First-principles data

We ran PBE on orthorhombic WPt2 (space group Immm) and found that its DOS near E_F (about ±0.2 eV) is 0.577 states/eV per atom and its avg. Fermi velocity v_F is 5.430 10⁵ m/s. When orthorhombic MgCuPCl (space group Pmm2) (uniaxial [100] strain of +1.5%, laterally clamped) is calculated with PW91, the DOS near E_F (about ±0.2 eV) is 0.268 states/eV per atom, the avg. Fermi velocity v_F is 4.549 10⁵ m/s, the elastic strain energy is 0.958 meV/atom and the uniaxial stress σ (positive in tension) is 0.746 GPa. When monoclinic TiTa2NbC4 (space group P2/m) ((001)-plane biaxial strain: +1.5%) is calculated with PBE, the DOS near E_F (about ±0.2 eV) is 0.351 states/eV per atom. When 1T-TiSe2 (space group P-3m1) is calculated with LDA+SOC, the DOS near E_F (about ±0.2 eV) is 0.330 states/eV per atom and the avg. Fermi velocity v_F is 4.143 10⁵ m/s. We ran LAK on orthorhombic NbMoN2 (space group Pmm2) and found that its DOS near E_F (about ±0.2 eV) is 0.382 states/eV per atom and its avg. Fermi velocity v_F is 4.722 10⁵ m/s. When orthorhombic Cu4CoNiSn2 (space group Amm2) is calculated with TPSS, the DOS near E_F (about ±0.2 eV) is 0.560 states/eV per atom. We ran LDA (VWN) on tetragonal Cd7Sn (space group P4/mmm) (+4.5% [001]/[100] shear strain) and found that its DOS near E_F (about ±0.2 eV) is 0.370 states/eV per atom. We ran PBE on 211 MAX phase Nb2AlC ((11-20)-plane biaxial strain: -3%) and found that its DOS near E_F (about ±0.2 eV) is 0.384 states/eV per atom, its elastic strain energy is 28.97 meV/atom and its average in-plane normal stress (+ tensile, − compressive) is -10.76 GPa. When hexagonal Sc2AlP3 (space group P-6m2) (under an applied pressure of 7.5 GPa) is calculated with LDA, the DOS near E_F (about ±0.2 eV) is 0.194 states/eV per atom. We ran PBE on orthorhombic ordered Hf0.25Ti0.75Si (space group Pmmm) and found that its DOS near E_F (about ±0.2 eV) is 0.534 states/eV per atom. We ran PW91 on monoclinic MoReS4 (space group Pm) (+1% axial strain in the [100] direction) and found that its DOS near E_F (about ±0.2 eV) is 0.524 states/eV per atom. When hexagonal ScTi6Mo (space group P-6m2) is calculated with r2SCAN+rVV10, the DOS near E_F (about ±0.2 eV) is 1.192 states/eV per atom.